First-principles data

Within MACE-MPA-0 (machine-learned potential), HfMoN<sub>2</sub> (space group P-6m2) is found to have a heat of formation of -0.83 eV/atom.

Ba2TiSnO6 (space group P4mm) (+1% biaxial strain in the (001) plane, other dimensions held) was studied in GLLB-SC, where its computed bandgap energy equals 4.13 eV.